First-principles data

Compound  Space group  Case  Theory  Ionization energy [eV]
rhombohedral AgLiF2(10-10) surface  R-3m  5.1 Å thick film  revPBE+D3(BJ)  5.64
In2GaAl3P3As3  Cm  (010) surface, 12.1 Å film  hybrid DFT (HSE06)  5.67
tetragonal ZnNaAs(100) surface  P4/nmm  6.2 Å thick film  DFT (PBEsol)  3.72
monoclinic CdSnO3 (cadmium metastannate)  C2/m  (001) surface, 14.1 Å thick film  LAK  7.25